Simulation summary

According to DFT (PBEsol), HfZrSn2As2 (space group #119) has a volume of 21.0 Å³/atom.

According to r2SCAN meta-GGA, A15 Ta3Sn ((110)-plane biaxial strain: -2%) has a density of 14.99 g/cm³, a mean distance to the nearest neighbour of 2.696 Å, a shortest distance from Sn to its first shell of neighbours of 2.924 Å, a longest distance from Sn to its first shell of neighbours of 2.967 Å and a strain normal to the (110) plane of 2.599 %.

At the MACE-MPA-0 (machine-learned potential) level, Sn3Si2 (space group #166) ((0001)-plane biaxial strain: +2%) shows an energy relative to the unstrained cell of 6.296 meV/atom and a mean in-plane stress, positive in tension of 1.673 GPa.

At the HSE06 hybrid DFT level, ScInAl2N4 (space group #65) shows a theoretical band gap of 3.09 eV.

At the HSE03 level, Hf2NbMn3 (space group #166) shows a density of states within about 0.2 eV of the Fermi level of 0.705 states/eV per atom, a spin polarisation near the Fermi level of 5.30 % and a largest spin moment on one atom of 3.721 μB.

At the rMS-RPBEl level, Ba3As2N (space group #189) shows a mean electron effective mass of 0.28 m_e.

At the HSE06 hybrid DFT level, Mg2HgO3 (space group #12) shows a theoretical smallest direct gap of 1.156 eV.

At the r2SCAN meta-GGA level, Be2Mg3Se2Te3 (space group #160) shows a formation energy of -0.86 eV/atom.